Computed values

With B3LYP-D4/C-PCM, we obtain for TS2 for Sn–O cleavage in Sn(OH)3-OSn(OH)3 (SnO2 cluster model) by F⁻ in water (no further explicit waters, etchant at 1 mol/L, a path on which the metal first binds the new group; at this point: Sn-O breaks) an internuclear distance of the scissile Sn–O bond to the leaving group of 3.161 Å and a magnitude of the imaginary wavenumber of 79 cm⁻¹. With ωB97M-V//ωB97X-D3(BJ), we obtain for gaseous Zr(OMe)⁺ (triplet, cation of: methoxozirconium) (remark: the singlet is spin-contaminated, so the true gap is probably about twice this) a ΔE(triplet → singlet) excluding zero-point energy of 0.17 eV. With HSE06 on r2SCAN geometries, we obtain for an In atom (with a share of the trapped electrons; neighbours O at 2.14, 2.18 and 2.22 Å; nearest metal In at 3.05 Å; 4.12 Å from the defect) at interstitial H (charge -1; as a hydroxyl; nearest metals Ga at 2.4 Å, Ga at 2.5 Å, Zn at 2.5 Å, Zn at 2.7 Å and In at 2.9 Å) in low-density a-InGaZnO4 model with ρ = 5.53 g·cm⁻³ (remark: such values missed their lab check, which had only other elements; a learned potential made the glass; metals trap two of the electrons, and in HSE06 such forms are almost never as stable as charge +1; includes a lasting rearrangement of the glass) a ¹¹⁵In nuclear quadrupole coupling constant (C_Q) of -195 MHz and an electric field gradient asymmetry parameter of 0.57. With harmonic transition-state theory on rev-vdW-DF2, we obtain for the reaction Ru(tmm)(CO)3* + O* → Ru(tmm)(CO)2* + CO2* on Ru(0001) (tmm: trimethylenemethane) (remark: this method missed its lab check on barriers; only an estimate, as no saddle converged) a 200 °C forward rate constant per site at unit coverages, log10(k/s⁻¹) of -3.5, a 300 °C forward rate constant per site at unit coverages, log10(k/s⁻¹) of -0.6, a 400 °C forward rate constant per site at unit coverages, log10(k/s⁻¹) of 1.4 and a log₁₀(k_−1/s⁻¹), reverse step, per site with θ = 1 for each reacting adsorbate, T = 300 °C of 4.9. Calculations on one Xe atom in amorphous sp²-bonded BN (at one cell's bottleneck, in a ring of 7 B and 7 N atoms, centred 1.55 Å from the nearest atom of the undisturbed glass, closest contact Xe to B 2.44 Å) with transition-state theory on r2SCAN+rVV10 (remark: not checked against measurements; the glass is a bond-switching model; bonds of the glass change; uncertain by an order of magnitude or more; a real film may be far more permeable) yield a log10(P in mol/m/s/Pa) for the given cell, dilute-gas regime, 25 °C of -124.8, a log10(P in mol/m/s/Pa) for the given cell, dilute-gas regime, 200 °C of -84.1 and a log10(P in mol/m/s/Pa) for the given cell, dilute-gas regime, 400 °C of -63.5. With r2SCAN on r2SCAN+rVV10 geometries, we obtain for a surface O atom (bonded to H and 2 Al; accepting an H bond from O, donating an H bond to Cl; 2.5 Å below the adsorbate-free surface's top heavy atom) beside intact adsorbed TaCl5 on amorphous Al2O3 bearing 7.2 OH groups per square nanometer (coverage = 0.90/nm2) (remark: one small patch, and a learned potential made the glass; the surface is metastable, as it has a lower form; a bond of the surface opens) a net Bader charge of the oxygen atom in the ground state of -1.56 e and an atoms-in-molecules (AIM) charge on O with the core vacancy present and its charge counted of -0.94 e. Calculations on the reaction SiH4(g) + Cl* → H* + SiH3Cl(g) (exchange with a surface group; the two bonds swap partners) at a surface Si atom on Cl-terminated Si(001)-(2×1) under +3.0% in-plane strain (in-plane supercell area 2.51 nm²) with ωB97M-V//r2SCAN+rVV10 with a CCSD(T) cluster correction (remark: not checked against measurements) yield a pre-reaction adsorption energy, negative when bound of -0.15 eV, an energy of reaction between isolated reactants and isolated products of -0.02 eV, a reaction energy from separated reactants to adsorbed products, before desorption of -0.24 eV and a product desorption energy of 0.22 eV. With r2SCAN+rVV10, we obtain for TiCl4 adsorbed on bare Ni(100) (coverage 1.04 per nm², intact) a Bader net charge on the adsorbed molecule or its fragments of -0.84 e, an adsorption-induced work function change of -0.40 eV and a size of the Hirshfeld-partitioned spin moment on the adsorbed species of 0.12 μ_B. With hybrid DFT (HSE06), we obtain for the point defect Sb_N in GaN (charge +2, spin 1, about C1 symmetry, nucleus: Ga with 3 N at 1.89 to 1.90 Å and 1 Sb at 2.51 Å, 2.51 Å from the atom with the most spin) (remark: the ground state is unsure) a CQ(⁶⁹Ga) of 61.5 MHz, an asymmetry parameter η of 0.11, a net spin within the atom's Voronoi cell of 0.105 electrons, an atomic s spin population ρs (PAW sphere) of -0.005 electrons, a spin-up minus spin-down p occupation in the atom's PAW sphere of 0.045 electrons and an integrated d spin density inside the atomic PAW sphere of 0.022 electrons. Calculations on P6_3mc ZnS (stress-free, single domain) with r2SCAN+rVV10 (remark: not checked against measurements) yield a piezoelectric strain constant d33 of 2.2 pm/V, a piezoelectric strain constant d31 of -1.4 pm/V, a piezoelectric strain constant d15 of -4.5 pm/V and a substrate-clamped piezoelectric response d33,f along c of 1.35 pm/V. Calculations on interstitial H in HfSiO4 in I41/amd (charge +1, C1 symmetry, local vibrational mode: the 3rd highest of 4, a bend or wag of H across its bond to O, in a phonon gap) with HSE06 at r2SCAN's lattice (remark: its lab check passed, but had no case like this) yield a harmonic vibrational frequency of 830 cm⁻¹. Calculations on an O atom (bonded to C and Si, and to Hf of the surface) of intact adsorbed SiMe3(OMe) on amorphous HfO2 bearing 6.7 OH groups per square nanometer (coverage = 0.84/nm2) with r2SCAN+rVV10 (remark: one small patch, and a learned potential made the glass) yield a bonded O–C distance of 1.44 Å, a bonded O–Si distance of 1.70 Å, an adsorbate–surface O–Hf bond length of 2.39 Å and a vertical distance above the highest heavy atom of the adsorbate-free surface of -1.2 Å. Calculations on hexafluoroacetylacetone (enol) adsorbed on α-cristobalite SiO2(101) with 4.9 single silanols per nm² (coverage 0.61 per nm², intact) with r2SCAN+rVV10 yield a Bader net charge on the adsorbed molecule or its fragments of -0.01 e and a shift in the local vacuum level above the surface upon adsorption of -0.38 eV. With HSE06 ΔSCF, we obtain for a Ge atom (bonded to 4 Ge at 2.42 Å; 2.2 Å into the Ge from the interface) in a stack of pseudomorphic Ge on Si(001) (remark: atoms' shifts narrowly missed their lab check; one small model of the interface) a ΔEB(Ge 2p) referenced to the average line position inside the germanium of 0.02 eV. Calculations on HCOOH* + F* → HCOO* + HF* on Mo(110) (10.7 F/nm² precoverage) (slab cell with a surface area of 1.12 nm²) with r2SCAN+rVV10//rev-vdW-DF2 (remark: the same calculation in rev-vdW-DF2 missed its lab check on clean surfaces' barriers; the layer has a lower arrangement that the search missed; the layer rearranges into a higher form than its reference, and a lower one may exist) yield a difference in gas-referenced transition-state energy between the covered and clean surfaces (covered − clean) of 0.56 eV. With HSE06 on r2SCAN geometries, we obtain for an In atom (neighbours O at 2.10, 2.10, 2.12, 2.14 and 2.17 Å; nearest metal Ga at 3.26 Å; 4.43 Å from the defect) at an O vacancy (charge +1; the missing O was bonded to 3 Ga and 1 Zn; nearest metals Ga at 1.7 Å, Ga at 2.0 Å, Ga at 2.4 Å, Zn at 2.6 Å and Ga at 3.6 Å) in amorphous mixed oxide of indium, gallium and zinc in the atomic proportions 1:4:1 (remark: not checked against measurements; a learned potential made the glass; this method's Ga and In couplings were 30 to 70% too small in two measured radicals; the isotropic part lacks core polarization; this form is never the stable one in HSE06) an isotropic hyperfine parameter a for In-115 of 90.0 MHz, a ¹¹⁵In hyperfine coupling tensor principal component (smallest in magnitude) of 88.0 MHz, a ¹¹⁵In hyperfine interaction along the principal axis of second-strongest coupling of 88.0 MHz and a largest-magnitude eigenvalue of the In-115 hyperfine matrix of 93.0 MHz. With RPBE on rescaled r2SCAN geometries, we obtain for a free-standing 2.95 nm thick (110) film of RhAl in Pm-3m (14 atomic layers, 300 K, current along [001]) (remark: not checked against measurements) a ballistic conductance normalised to width of 19.1 G₀/nm, a G_ballistic/A of 0.495 ×10¹⁵ S/m², a ballistic G/A as a fraction of the bulk value of 1.03 and a relative conductivity σ/σ_bulk (constant-τ approximation, same τ for both) of 0.885. Calculations on a Zn atom (neighbours O at 1.97, 2.01, 2.03 and 2.18 Å; nearest metal Ga at 2.98 Å; 2.59 Å from the defect) at interstitial H (charge 0; as H on metal; nearest metals Ga at 1.9 Å, Zn at 2.6 Å, Ga at 2.7 Å, Ga at 2.8 Å and In at 2.9 Å) in amorphous mixed oxide of indium, gallium and zinc in the atomic proportions 2:1:1 with LAK on r2SCAN geometries (remark: a learned potential made the glass; the isotropic part lacks core polarization; this form is never the stable one in HSE06) yield an isotropic HFCC of ⁶⁷Zn of -9.6 MHz, a smallest-magnitude principal value of the ⁶⁷Zn hyperfine tensor of -9.3 MHz, a principal ⁶⁷Zn HFCC (middle in magnitude) of -9.7 MHz and a ⁶⁷Zn hyperfine tensor eigenvalue of greatest magnitude of -9.8 MHz. Calculations on perovskite CaTiO3:Zr (3 Zr_Ti per 8 f.u.) (single stress-free SQS, space group P1, pseudocubic axes a ≤ b ≤ c, single-domain response at 0 K and constant strain) with r2SCAN+rVV10 with PBEsol's Born charges and ε∞ (remark: this method missed its lab check; the cell is polar, so this may be a frozen ferroelectric's response; r2SCAN+rVV10 overestimates undoped CaTiO3's permittivity) yield a secant permittivity along a between ±1 MV/cm of 92.7, an induced polarization along the a axis at 1 MV/cm for the stiffer field polarity of 5.87 μC/cm², a volumetric energy density on charging to 1 MV cm⁻¹ in the dielectrically stiffer sense along a of 2.79 J/cm³, a dielectric polarisation induced along a by a 1 MV cm⁻¹ field in the higher-permittivity sense of 10.37 μC/cm² and a volumetric energy density on charging to 1 MV cm⁻¹ in the dielectrically softer sense along a of 5.37 J/cm³. With HSE06 (relaxed in HSE06) + transition-state theory with r2SCAN prefactors, we obtain for H interstitial in amorphous Ga2O3 (N = 180 atoms, sample 8) (remark: a learned potential made the glass; the activation energy is too high, to judge by measurements) a common logarithm of the defect's diffusion coefficient in cm² s⁻¹, charge state +1, 100 °C of -19.1, a common logarithm of the defect's diffusion coefficient in cm² s⁻¹, charge state +1, 200 °C of -15.5, a common logarithm of the defect's diffusion coefficient in cm² s⁻¹, charge state +1, 300 °C of -13.1 and a common logarithm of the defect's diffusion coefficient in cm² s⁻¹, charge state +1, 400 °C of -11.4. With r2SCAN+rVV10, we obtain for a free-standing (111) film of 8 cation layers cut from polar orthorhombic (Pca21) Hf0.5Zr0.5O2 (polar axis c, Hf and Zr in alternate planes, with 4 H2O taken up on each face and 1 × (H⁺ taken off on the positive face and H⁺ added on the negative face) per 45 Å² cell) (remark: not checked against measurements; some molecules are loosely bound and turn easily; sensitive to the arrangement of H; the k-mesh can miss a band edge) an EA (bulk band edge, positive polar face) of 1.82 eV and an electron affinity of the P− face measured from the bulk EC of 0.56 eV. With HISS, we obtain for an O vacancy with added Cl near the interface of amorphous SiO2 on amorphous InGaZnO4 (model 2) (0.5 Å into the amorphous InGaZnO4 from interface 2) (remark: one site in one model; includes a wider rearrangement of the stack; not checked against measurements) an energy required to remove the Cl atom to a free neutral atom at fixed defect charge +1 of 5.10 eV. With transition-state theory with Eckart tunneling on PBE0-D3(BJ)//ωB97X-D3(BJ), we obtain for the exchange reaction TaI5(g) + Si2H6(g) → TaHI4(g) + SiH3SiH2I(g) (remark: not checked against measurements) a log10(k∞/cm³ molecule⁻¹ s⁻¹) at 100 °C of -21.7, a log10(k∞/cm³ molecule⁻¹ s⁻¹) at 200 °C of -20.3, a log10(k∞/cm³ molecule⁻¹ s⁻¹) at 300 °C of -19.3 and a log10(k∞/cm³ molecule⁻¹ s⁻¹) at 400 °C of -18.6. Calculations on the reaction Ni* + BCl3(g) → [1 B in Ni's place, with 1 Cl adsorbed]* + NiCl2(g) at a top Ni atom (originally bonded to 5 O) on NiO (100) surface, no adsorbates (1.38 nm² slab cell) with r2SCAN+rVV10 (remark: not checked against measurements) yield a calculated reaction energy of the conversion reaction of 0.40 eV. Calculations on the gas-phase reaction ZnMe2 + H2S → ZnMe(SH) + CH4 with ωB97M-V//PBE0-D3(BJ) (remark: not checked against measurements; the barrier from the reactants' complex may be much higher) yield a single-step enthalpy of the transition state relative to separated reactants at 298 K of 84.1 kJ/mol, a Gibbs free energy of activation at 298 K and 1 bar (one step, relative to separated reactants) of 122 kJ/mol, a Gibbs free energy of activation at 500 K and 1 bar (one step, relative to separated reactants) of 148 kJ/mol and a Gibbs free energy of activation at 700 K and 1 bar (one step, relative to separated reactants) of 174 kJ/mol. Calculations on a zero-bias junction of w-Al0.67Sc0.33N(0001) with Ti-terminated TiN(111) on both sides (8 cation planes thick, ordered alloy with zigzag chains of the rarer cation, rock-salt TiN strained to fit the film, single domain, with 1/3 N added for each outermost cation at its top interface, at the top electrode) with PBEsol with a finer k-mesh on r2SCAN+rVV10 geometries (remark: the same calculation in r2SCAN+rVV10 missed its lab check; the electrode is strained by up to 5.6%; an interface reacted; carriers spilled into the film in r2SCAN+rVV10, so barriers and fields reflect a pinned band edge, not the interface; includes any change in the interface's bonding) yield a change in electron Schottky barrier height on polarization reversal (P away from minus toward the electrode) of -1.77 eV. Calculations on Y-doped m-HfO2 (space group P21/c), 6.25 cat.% Y, with 1.56% compensating and 3.12% uncompensated vacancies on the O sites (fully relaxed Hf30Y2O61 supercell, one special quasi-random structure) with HSE06 on r2SCAN+rVV10 geometries (remark: not checked against measurements; an electronic state is unsure) yield a total energy difference with respect to the polar Pca2_1 polymorph of -47.8 meV per formula unit. With r2SCAN + T-matrix and Boltzmann transport, we obtain for the point defect Fe_Si in 4H-SiC (4H phase, neutral defects on hexagonal Si sites, average over crystal directions) (remark: this method missed its lab check) a 300 K lattice thermal conductivity at a defect density of 1E17 cm-3 of 428 W/m-K, a lattice thermal conductivity at room temperature for a defect concentration of 1 × 10¹⁸ cm⁻³ of 422 W/m-K, a κL at room temperature with 1 × 10¹⁹ defects/cm³ of 379 W/m-K, a κ_latt(300 K) at a defect concentration of 1×10²⁰ cm⁻³ of 249 W/m-K and a κL at room temperature with 1 × 10²¹ defects/cm³ of 120 W/m-K. With harmonic transition-state theory on r2SCAN+rVV10//rev-vdW-DF2, we obtain for the reaction AlH(CH3)2Cl* → AlH(CH3)Cl* + CH3* on Al/Ni-terminated NiAl(110) (remark: the same calculation in rev-vdW-DF2 missed its lab check on barriers; an earlier saddle may be higher) a log₁₀ of the forward rate constant kf (s⁻¹) at 200 °C of 8.9, a log₁₀ of the forward rate constant kf (s⁻¹) at 300 °C of 9.3, a log₁₀ of the forward rate constant kf (s⁻¹) at 400 °C of 9.7 and a log₁₀(k_−1/s⁻¹), reverse step, per site with θ = 1 for each reacting adsorbate, T = 300 °C of 1.9. With DFT (r2SCAN), we obtain for gold interstitial migration in WN in Pm-3m (remark: not checked against measurements) an activation energy for migration in three dimensions of 3.79 eV and a highest saddle-point energy along the Au diffusion path relative to bulk Au of 9.15 eV. With PBEsol (partly with r2SCAN force constants) + T-matrix and Boltzmann transport, we obtain for Ta on In's site in zinc-blende InP in F-43m (neutral, 2 unpaired electrons, 1e20 defects/cm³) (remark: the same calculation in r2SCAN missed its lab check; leaves out scattering by the defect's spin or reorientation; from a small supercell, whose images affect the defect strongly) a phonon thermal conductivity degradation (T = 300 K) of 43 % and an additional thermal resistivity at room temperature of 15 m K/kW. With rev-vdW-DF2, we obtain for the reaction Ti(NH2)(Cp)* → Ti(Cp)* + NH2* on N/Ti-terminated TiN(100) (remark: this method puts whole depositions too far uphill) a reaction energy at infinite separation of the adsorbed species of 1.72 eV.